Computed values

trigonal In3NPAs (space group No. 156), (11-20) facet, 6.1 Å thin film; GGA-PBE; conduction band minimum below the vacuum level 4.5 eV
trigonal ordered Sn0.25Ge0.75 (space group No. 156), (11-20) facet, 6.2 Å thick hydrogen-passivated film; GGA-PBEsol; conduction band minimum below the vacuum level 3.2 eV
GeSi2 (space group P3m1), (11-20) surface, 3.9 Å film, hydrogen-capped; HSE06@PBE; conduction band minimum below the vacuum level 2.6 eV
rhombohedral ZnSiN2 (space group No. 160), (11-20) facet, 9.3 Å thin film; GGA-PBE; conduction band minimum below the vacuum level 4.3 eV